According to r²SCAN, Ge4C (R3m) (+3% biaxial strain in the (0001) plane, other dimensions held) has an average nearest-neighbor distance ⟨dNN⟩ of 2.216 angstrom, a smallest first-neighbour distance of germanium of 1.993 angstrom and a longest Ge bond length in the first coordination shell of 2.474 angstrom.
According to r²SCAN, AuSbSe2 (R-3m) (on the lattice of InSbSe2) has an average nearest-neighbor distance ⟨dNN⟩ of 3.005 angstrom and an average distance from the Au site to its 6 nearest neighbors of 3.001 angstrom.
At the r²SCAN level, Al3B2As5 (R3m) (on the lattice of Al3B2P5) shows an average nearest-neighbor distance ⟨dNN⟩ of 2.154 angstrom and an average first-shell bond length around the As site of 2.208 angstrom.
At the r²SCAN level, Mg2ZnO3 (I4/mmm) (+2.4% uniaxial strain along [110], other dimensions held) shows an average nearest-neighbor distance ⟨dNN⟩ of 2.102 angstrom, a smallest first-neighbour distance of zinc of 2.114 angstrom and a longest Zn bond length in the first coordination shell of 2.164 angstrom.
At the r²SCAN level, LaWN3 (lanthanum tungsten nitride) (Pmc21) (on the lattice of YWN3) shows an average nearest-neighbor distance ⟨dNN⟩ of 1.961 angstrom and an average distance from the La site to its 8 nearest neighbors of 2.591 angstrom.
According to r²SCAN, CoPdNi4 (P3m1) (+2.4% uniaxial strain along [11-20], other dimensions held) has an average nearest-neighbor distance ⟨dNN⟩ of 2.466 angstrom, a smallest first-neighbour distance of palladium of 2.556 angstrom and a longest Pd bond length in the first coordination shell of 2.673 angstrom.
According to r²SCAN, MgZn2O3 (P3m1) (+3% biaxial strain in the (0001) plane, other dimensions held) has an average nearest-neighbor distance ⟨dNN⟩ of 2.001 angstrom, a smallest first-neighbour distance of zinc of 2.001 angstrom and a longest Zn bond length in the first coordination shell of 2.025 angstrom.
According to r²SCAN, RuAg (P3m1) (on the lattice of RuIr) has an average nearest-neighbor distance ⟨dNN⟩ of 2.627 angstrom and an average distance from the Ag site to its 12 nearest neighbors of 2.718 angstrom.
At the r2SCAN+D3(BJ) level, Sn2GeSSe5 (P3m1) (+1.8% shear strain between [11-20] and [1-100]) shows an average nearest-neighbor distance ⟨dNN⟩ of 2.621 angstrom, a smallest first-neighbour distance of tin of 2.673 angstrom and a longest Sn bond length in the first coordination shell of 2.694 angstrom.
At the HSE level, Cu2CdSiSe4 (Pmn21) (+2.25% shear strain between [100] and [001]) shows an average nearest-neighbor distance ⟨dNN⟩ of 2.370 angstrom, a smallest first-neighbour distance of copper of 2.426 angstrom and a longest Cu bond length in the first coordination shell of 2.475 angstrom.
According to r²SCAN, LaZnSi (P-6m2) (+3% biaxial strain in the (0001) plane, other dimensions held) has an average nearest-neighbor distance ⟨dNN⟩ of 2.782 angstrom, a smallest first-neighbour distance of lanthanum of 3.340 angstrom and a longest La bond length in the first coordination shell of 3.340 angstrom.
According to HSE, Na2LiTaS4 (P-42m) (+2% uniaxial strain along [100], other dimensions held) has an average nearest-neighbor distance ⟨dNN⟩ of 2.454 angstrom, a smallest first-neighbour distance of lithium of 2.509 angstrom and a longest Li bond length in the first coordination shell of 2.509 angstrom.
According to HSE06+D3, ordered GaTe0.75Se0.25 (P3m1) (+1.5% shear strain between [0001] and [11-20]) has an average nearest-neighbor distance ⟨dNN⟩ of 2.531 angstrom, a smallest first-neighbour distance of selenium of 2.535 angstrom and a longest Se bond length in the first coordination shell of 2.536 angstrom.
At the HSE level, ordered Cd0.75Zn0.25Se (Amm2) (+3.6% shear strain between [010] and [100]) shows an average nearest-neighbor distance ⟨dNN⟩ of 2.567 angstrom, a smallest first-neighbour distance of selenium of 2.497 angstrom and a longest Se bond length in the first coordination shell of 2.675 angstrom.
According to r²SCAN, Pb4SSe2Te (P2/m) (+1.6% biaxial strain in the (001) plane, other dimensions held) has an average nearest-neighbor distance ⟨dNN⟩ of 3.110 angstrom, a smallest first-neighbour distance of sulfur of 3.088 angstrom and a longest S bond length in the first coordination shell of 3.114 angstrom.
At the r²SCAN level, TaSiP (P4/nmm) (on the lattice of TaSiAs) shows an average nearest-neighbor distance ⟨dNN⟩ of 2.604 angstrom and an average distance from the P site to its 9 nearest neighbors of 2.824 angstrom.
At the r²SCAN level, BeZnSe2 (P3m1) (-4.5% uniaxial strain along [0001], other dimensions held) shows an average nearest-neighbor distance ⟨dNN⟩ of 2.253 angstrom, a smallest first-neighbour distance of selenium of 2.175 angstrom and a longest Se bond length in the first coordination shell of 2.375 angstrom.
At the GGA-PBEsol level, AgAl5 (P1) (on the lattice of MgAl5) shows an average nearest-neighbor distance ⟨dNN⟩ of 2.838 angstrom and an average distance from the Ag site to its 12 nearest neighbors of 2.897 angstrom.
At the HSE level, ordered Cs0.5KRb0.5AuP (Pm) (+2% biaxial strain in the (001) plane, other dimensions held) shows an average nearest-neighbor distance ⟨dNN⟩ of 2.936 angstrom, a smallest first-neighbour distance of rubidium of 3.499 angstrom and a longest Rb bond length in the first coordination shell of 4.143 angstrom.
According to r2SCAN+rVV10, HfTe2 (hafnium ditelluride) (P63mc) (+2% biaxial strain in the (0001) plane, other dimensions held) has an average nearest-neighbor distance ⟨dNN⟩ of 2.899 angstrom, a smallest first-neighbour distance of hafnium of 2.898 angstrom and a longest Hf bond length in the first coordination shell of 2.902 angstrom.
At the r2SCAN+D3(BJ) level, InSbTe3 (R3m) (+1.5% shear strain between [1-100] and [0001]) shows an average nearest-neighbor distance ⟨dNN⟩ of 2.963 angstrom, a smallest first-neighbour distance of indium of 2.885 angstrom and a longest In bond length in the first coordination shell of 3.164 angstrom.
At the GGA-PBEsol level, K6Zn3O (C2/m) (on the lattice of K6Hg3O) shows an average nearest-neighbor distance ⟨dNN⟩ of 2.555 angstrom and an average first-shell bond length around the Zn site of 2.462 angstrom.
At the r²SCAN level, TiRuAl2 (F-43m) (+2.4% biaxial strain in the (001) plane, other dimensions held) shows an average nearest-neighbor distance ⟨dNN⟩ of 2.692 angstrom, a smallest first-neighbour distance of titanium of 2.692 angstrom and a longest Ti bond length in the first coordination shell of 2.692 angstrom.
According to HSE06+D3, MgSnO3 (P21/m) (on the lattice of MgGeO3) has an average nearest-neighbor distance ⟨dNN⟩ of 1.923 angstrom and an average distance from the Sn site to its 4 nearest neighbors of 1.926 angstrom.